First-principles data

## hydroxylated (-111) surface of monoclinic ZrO2 with 4.5 bridging OH groups per nm², adsorbed product of the step O-Hf(C5H5)(NMe2)2* + H2O → O-Hf(C5H5)(NMe2)(OH)* + HNMe2 (earlier: HfCp(NMe2)3 binds at O-H and loses NMe2 as HNMe2), adsorbate coverage of 0.75 per nm²
r2SCAN on r2SCAN+rVV10 geometries results
remark: the product may have lower forms
change in vacuum level on adsorption (after minus before): -0.22 eV

## bare TiN(100), reaction RuO4 → RuO4* (between the inhibitors) at a full inhibitor layer of benzotriazole (bound by benzotriazole → C6H4N3* + ½ H2; 5.0 per nm²), less one molecule per cell,, 1.78 nm² cell, gas at 10 Pa
transition-state theory on rev-vdW-DF2//r2SCAN+rVV10 results
remark: not checked against measurements; from a constrained structure, not a true saddle; the adsorbed precursor is ionized, so this holds only at about one per cell; the top may be a constrained point on the way into the layer; with estimated vibrations
lg(r_net / s⁻¹) per site, competing pathways excluded, T = 150 °C: -6.8
lg(r_net / s⁻¹) per site, competing pathways excluded, T = 250 °C: -5.4
lg(r_net / s⁻¹) per site, competing pathways excluded, T = 350 °C: -4.4

## CH3C adsorbed on Ru/Si-terminated CsCl-type RuSi(110), cell cross-section 0.97 nm^2
r2SCAN+rVV10//rev-vdW-DF2 results
remark: not checked against measurements
ΔEf per adsorbate at 9.3 nm^-2 vs. CH4(g) and H2(g), mean: 2.45 eV
ΔEf per adsorbate at 10.3 nm^-2 vs. CH4(g) and H2(g), mean: 2.63 eV

## the gas-phase dissociation SiMeEt → SiMe + C2H5
ωB97M-V//ωB97X-D3(BJ) results
remark: not checked against measurements
bond dissociation energy (BDE) at 0 K: 3.04 eV

## the reaction CHC* → C2* + H* on Ru(0001) precovered with 3.9 CN per nm², 1.02 nm² cell
optB88-vdW//rev-vdW-DF2 results
remark: the same calculation in rev-vdW-DF2 missed its lab check on clean surfaces' barriers
Ea from the adsorbed reactant: 1.41 eV
Ea of the reverse step, with the products adsorbed apart as the reference: 0.62 eV
change in transition-state energy from the clean surface, with both energies relative to the gas: 0.58 eV

## gas-phase ligand exchange Ru(MeCp)2 + AlH3 → RuH(MeCp) + AlH2(MeCp)
PBE0-D3(BJ)//ωB97X-D3(BJ) results
remark: not checked against measurements
enthalpy change at 298 K from the separated reactants to the singlet activated complex of step 1 of 2: 59.5 kJ/mol

## layered perovskite Sr3Ti2O7 (Ruddlesden-Popper type) with Pb occupying 4 of the Sr sites in every 2 formula units, energetically most favorable arrangement found, stress-free cell (C2/m)
r2SCAN+rVV10 results
remark: not checked against measurements; functionals give different space groups
theoretical VBM–CBM gap: 2.60 eV

## amorphous In-Ga oxide (In:Ga = 1:2), O atom (bonded to 1 In and 2 Ga; 3.49 Å from the defect) at an O vacancy (charge 0; the missing O was bonded to 1 In and 3 Ga; nearest metals In at 1.8 Å, Ga at 1.9 Å, Ga at 2.3 Å, Ga at 2.3 Å and Ga at 3.2 Å)
HSE06 on r2SCAN geometries results
remark: such values missed their lab check; a learned potential made the glass
¹⁷O quadrupole coupling constant (C_Q): 5.00 MHz

## Si in Fd-3m, substitutional Rh on the Si site at the 90° Shockley partial dislocation, Burgers vector 1/6⟨112⟩, line along ⟨110⟩, glide plane (111), core structure: glide set, with the double-period reconstruction, one defect per 15.4 Å of line
HSE06 on r2SCAN geometries results
remark: the same calculation in r2SCAN missed its lab check
Eb to the dislocation (Eb > 0 attractive), EF at midgap, q_core = -1, q_bulk = +1: 0.99 eV
segregation energy to the dislocation for charge state 0, sign chosen so that positive means attraction: 0.72 eV
segregation energy to the dislocation for charge state -1, sign chosen so that positive means attraction: 1.31 eV

## gas-phase reaction TiF4 + H2 → TiHF3 + HF
transition-state theory on ωB97M(2)//PBE0-D3(BJ) results
remark: not checked against measurements; the saddle lies below the separated products
log10 of the pseudo-first-order rate coefficient (s⁻¹) at 200 °C under 100 Pa of the co-reactant: -15.5
log10 of the pseudo-first-order rate coefficient (s⁻¹) at 300 °C under 100 Pa of the co-reactant: -12.0
log10 of the pseudo-first-order rate coefficient (s⁻¹) at 400 °C under 100 Pa of the co-reactant: -9.5

## amorphous Si3N4 with 4.3 NH2 and 4.3 NH per nm², MoCl5 adsorbed on a full inhibitor layer of HCOOH (bound by HCOOH + NH2* → CHO2* + NH3; 4.3 per nm²), 1.16 nm² cell
rev-vdW-DF2//r2SCAN+rVV10 results
remark: not checked against measurements; one patch of a glass that a learned potential made; the slab has a lower form
energy change on adsorption of the intact molecule (negative if bound): -0.92 eV

## Cl-covered Ir(111) (1.0 Cl atoms per nm² on the terrace), etch step *IrCl2 + *Cl → IrCl3(g) (the Ir is an adatom, and takes Cl from the terrace), 1.02 nm^2 surface supercell
r2SCAN+rVV10 results
remark: not checked against measurements; other bonds change too; the initial surface has a lower form
ΔE_rxn before desorption of the products: 0.38 eV

## calcium-doped tetragonal HfO2 (space group P42/nmc) with Ca on 3.12% of its cation sites and compensating vacancies on 1.56% of its O sites, epitaxially strained to the (111) plane of the polar phase at -2% biaxial strain, in its own lowest-energy orientation, single Hf31CaO63 SQS
r2SCAN+rVV10 results
remark: the tetragonal cell is distorted, and is tetragonal only on average
ECN(Ca): 6.5
average bond length of Ca: 2.328 Å
ECN(Hf): 6.3
average bond length of Hf: 2.120 Å
ECN(O): 3.2
average bond length of O: 2.126 Å

## the reaction CH2CH* → CH2* + CH* on Mo(321)
optB88-vdW//rev-vdW-DF2 results
remark: not checked against measurements
ΔE_rxn (species adsorbed separately): -0.11 eV

## reduced-density amorphous InGaZnO4 (ρ = 5.24 g cm⁻³), In atom (bonded to 5 O; 2.66 Å from the defect) at interstitial H (charge +1; as a hydroxyl; nearest metals Ga at 2.5 Å, Ga at 2.6 Å, Zn at 2.6 Å, In at 2.7 Å and Ga at 2.9 Å)
r²SCAN results
remark: such values missed their lab check, which had only other elements; a learned potential made the glass; the sign means little, as η is near 1
quadrupole coupling constant C_Q of ¹¹⁵In: 247 MHz
quadrupolar asymmetry parameter ηQ: 0.98

## perovskite-structured BaTiO3, film orientation: (110), biaxial strain: 0%, SG: R3m, axes: pseudocubic, a ≤ b
LDA results
remark: the same calculation in r2SCAN+rVV10 missed its lab check; the cell is polar, so this may be a frozen ferroelectric's response; r2SCAN+rVV10 missed a lab check of how strain shifts anatase's soft mode
ω_soft (E ∥ a): 160 cm^-1
soft-mode frequency ωs in the b direction: 160 cm^-1
soft phonon frequency for polarization along c: 160 cm^-1
soft-mode fraction of the ionic dielectric tensor component ε_ion,aa: 0.18
fractional soft-mode contribution to ε_ion along b: 0.18
ratio of the soft-mode dielectric strength to the ionic permittivity along c: 0.75